DFT results

- TiNbRu4Al2 in P4/mmm, +1% biaxial strain in the (001) plane: vdW-DF average DOS within approximately ±0.2 eV of the Fermi level 0.664 states/eV per atom, strain energy per atom 3.438 meV/atom, mean in-plane stress (negative in compression) 3.457 GPa
- hafnium ruthenium aluminum nitride (HfRu$_3$AlN$_3$) in No. 187: DFT (PBEsol) average DOS within approximately ±0.4 eV of the Fermi level 0.435 states/eV per atom